a polar o-phase (Pca21) ZrO2 (101) film with 8 layers of metal ions and vacuum on both sides (polar axis c, with 5 H2O taken up on each face per 37 Å² cell) was studied in one-shot HSE06 on r2SCAN+rVV10 orbitals and geometries (remark: not checked against measurements; includes the effect of the field from its faces' net charge; it may have no barrier to the lower form; only metastable), where its surface excess energy per unit area relative to the parent crystal and gaseous H2O at 0 K, averaged over both sides equals -0.458 J m⁻² and its formation energy relative to monoclinic P21/c bulk and gas-phase H2O at 0 K equals -70.1 meV per cation. Within binary-encounter-Bethe (BEB) theory on Hartree-Fock orbitals with an ωB97M-V threshold, gaseous IrO (name: iridium monoxide) (remark: not checked against measurements; a ground state's spin is unsure) is found to have a Maxwell-averaged electron ionisation rate coefficient ⟨σv⟩ at Te = 2 eV of 2.8e-16 m³/s and a Maxwell-averaged electron ionisation rate coefficient ⟨σv⟩ at Te = 3 eV of 2e-15 m³/s. The complex formed by a vacancy on the O sublattice and a La dopant on a Hf site in hafnon (HfSiO4) (in its lowest form at each charge) was studied in HSE06 (remark: not checked against measurements), where its Fermi level above EV at which the stable charge state changes between +1 and -1, for a hydrostatic volume change of -1.5% equals 3.689 eV, its Fermi level above EV at which the stable charge state changes between +1 and -1, for a hydrostatic volume change of +1.5% equals 3.725 eV, its (+1/-1) charge transition level above the VBM at -2% biaxial strain in the (001) plane equals 3.753 eV, its (+1/-1) charge transition level above the VBM at +2% biaxial strain in the (001) plane equals 3.679 eV, its defect level E(+1/-1) − Ev in the most stable orientation, uniaxially stressed along [100] to -1% strain equals 3.702 eV and its defect level E(+1/-1) − Ev in the most stable orientation, uniaxially stressed along [100] to +1% strain equals 3.696 eV. An O atom (bonded to 2 In, 1 Ga and 1 Zn; to 2 In and 1 Ga without the defect; 3.69 Å from the defect) at an O vacancy holding one H (charge +1; as H on metal; the missing O was bonded to 2 Ga and 1 Zn; nearest metals Ga at 1.7 Å, Zn at 2.2 Å, Ga at 2.9 Å, Ga at 3.0 Å and Zn at 3.3 Å) in In-Ga-Zn oxide (amorphous, 1:2:1 metal atomic ratio) was studied in LAK on r2SCAN geometries (remark: such values missed their lab check; a learned potential made the glass; includes a lasting rearrangement of the glass), where its C_Q(¹⁷O) equals 2.52 MHz. An Os dopant on a Si site in 4H-SiC (4H polytype, charge +2, spin 1, on the quasi-cubic site of Si, about C3v symmetry, nucleus: Si with 4 C at 1.87 to 1.94 Å, 3.16 Å from the atom with the most spin, mean of 9 alike) was studied in PBEsol on HSE06 geometries (remark: the isotropic part lacks core polarization), where its Si-29 contact hyperfine constant equals -17.6 MHz and its anisotropic ²⁹Si hyperfine constant b (A∥ = a + 2b) equals -2.73 MHz. Within r2SCAN, the complex formed by H at an interstitial site and a S dopant on an O site in baddeleyite-type HfO2 (on the O site with 3 Hf neighbours at a mean 2.08 Å, net spin 0 μB at charge +3 and 1 μB at charge +2) (remark: it has rearranged away from the named sites; one charge is never the lowest (negative U); from an extrapolated curve; such barriers missed their lab check, and real ones can be far lower) is found to have a classical electron capture barrier at charge +3 from the configuration coordinate diagram of 0.24 eV. Within HSE06, the complex formed by a vacancy on the O sublattice and a Hf dopant on an Al site in alpha-Al2O3 (charge -2, spin 1/2, about C1 symmetry, nucleus: O with 4 Al at 1.88 to 1.93 Å, 3.38 Å from the atom with the most spin) (remark: the sign means little, as η is near 1) is found to have a ¹⁷O NQCC of 2.11 MHz and an EFG asymmetry parameter η of 0.97. Within harmonic transition-state theory on RPBE//rev-vdW-DF2, the reaction HCl* → Cl* + H* on Si-terminated NbSi2(10-12) precovered with 3.9 SiCl per nm² (1.53 nm² cell) is found to have a log10(kf/s⁻¹) at 200 °C of 8.0, a log10(kf/s⁻¹) at 300 °C of 8.6, a log10(kf/s⁻¹) at 400 °C of 9.0, a log10 of the reverse rate constant in s⁻¹ at 300 °C, per site at unit coverages of 4.9 and a common logarithm of the reaction probability per surface collision from the gas phase at 300 °C, layer blocking not included of -6.3. 2H-phase WS2 (P63/mmc) with 2.08% Ge-for-S substitution (dopant concentration 7.7×10²⁰ cm⁻³) (bulk layered crystal, periodic array of neutral dopants, at the undoped r2SCAN+rVV10 lattice, site symmetry 3m, no spin-orbit coupling) was studied in LAK on r2SCAN+rVV10 geometries (remark: not checked against measurements; another form is close in energy, and other methods may prefer it), where its undoped-host energy of the conduction valley 0.25 of the way from K toward H, measured from the CBM equals 0.164 eV and its change on doping in the energy of the conduction valley at 0.25 of the way from K to H relative to the band edge equals 0.027 eV. Within RPBE//r2SCAN+rVV10, the etch step (*O)3SiF + HF(g) + H2O(g) → (*O)2SiF2 + *OH + H2O(g) (HF breaking the Si-O back bond, with H2O as the proton's relay; biaxially strained by -4%) on hydroxylated α-cristobalite SiO2(101) (4.9 OH/nm², single silanols) (1.50 nm² cell) (remark: not checked against measurements; a better way to the gas may need less) is found to have a desorption energy of the gas-phase product of 0.01 eV. Within r2SCAN, Co diffusing interstitially in BN [F-43m, no. 216] (path: the lowest for long-range travel, charge +1) (remark: not checked against measurements) is found to have a barrier height for migration of 1.48 eV. An O atom (bonded to 2 In and 2 Ga; 2.70 Å from the defect) at an O vacancy holding one H (charge -1; as H on metal; the missing O was bonded to 1 In and 2 Ga; nearest metals In at 1.5 Å, Ga at 2.1 Å, Ga at 2.1 Å, In at 3.2 Å and Ga at 3.4 Å) in amorphous In-Ga mixed oxide with a molar In-to-Ga ratio of 2:1 was studied in LAK on r2SCAN geometries (remark: such values missed their lab check; a learned potential made the glass; the structure isn't a minimum in HSE06; it may ionize in a larger cell; metals trap two of the electrons, and in HSE06 such forms are almost never as stable as charge +1), where its C_Q(¹⁷O) equals 1.46 MHz. Within HSE06-D3(BJ) on r2SCAN+rVV10 geometries, one Ar atom on free-standing monolayer 1H-WS2 with a vacancy of one W and three of its S neighbours (cut from the upper face) (in its well within the opening) (remark: the defect has reconstructed, with an atom moved to another site) is found to have a calculated E_LUMO − E_HOMO at Γ (77 sheet atoms per periodic cell) of 1.38 eV. Within DD-PBE0 on HSE06 geometries, the complex formed by a Si dopant on an Al site and a Hf dopant on an Al site in AlN (charge -1, spin 1/2, about Cs symmetry, nucleus: Si with 3 N at 1.85 to 1.87 Å and 1 Hf at 2.58 Å, part of the defect, 2.58 Å from the atom with the most spin) is found to have a spin density integrated over the atom's Voronoi cell of 0.161 electrons. The band of the symmetric N-C stretch of CH2 bonded to C and N (mixed with the N-Si stretch of SiH2 bonded to N and O; rock of CH3 bonded to C; the lower in wavenumber of 2 such; one mode per cell) at the reacting site before the step O-SiH2(NEt2)* + H2O → O-SiH2(OH)* + HNEt2 (earlier: SiH2(NEt2)2 binds at O-H and loses NEt2 as HNEt2) on amorphous InGaZnO4 with 6.9 OH per nm² (1.2 nm² cell) was studied in rev-vdW-DF2 (remark: not checked against measurements; one small patch, and a learned potential made the glass), where its infrared intensity per cell for polarization perpendicular to the surface equals 0.3 km/mol. NaCl-type AlN with 8.33% Sr and 8.33% Hf substitution on the cation sublattice (stress-free, one quasi-random Al40Sr4Hf4N48 cell) was studied in HSE06 on r2SCAN+rVV10 geometries (remark: the same calculation in r2SCAN+rVV10 missed its lab check), where its energy relative to the wurtzite phase equals 378.2 meV per formula unit.